[PBE] Fe5Sc [P6/mmm], at 2 GPa: relative volume variation = -1.370 %
[rev-vdW-DF2] Si3C2Ge [P3m1], at 1.5 GPa: relative volume variation = -2.036 %
[PBEsol] Ba2O6TaZr [P4/mmm], at 5 GPa: relative volume variation = -2.629 %
[PBEsol] NbTi2MoN4 [P4/mmm], at 6 GPa: relative volume variation = -1.790 %
[PBE] BiO6Pb2Sc [P4/mmm], at 3 GPa: relative volume variation = -2.364 %
[PBE] Ag4Cd2InPd [R-3m], at 3 GPa: relative volume variation = -3.283 %
[PBE] NbO4Sc [P-4m2], at 6 GPa: relative volume variation = -3.389 %
[PBEsol] AgBr2In [R3m], at 2 GPa: relative volume variation = -15.00 %